{"formula": "SnGe2SeTe2", "sg": "Imm2", "case": "+1.2% biaxial strain in the (001) plane", "xc": "DFT-PBE", "strain energy [meV atom⁻¹]": 2.150, "average of the two in-plane principal stresses (tension taken as positive) [GPa]": 1.044}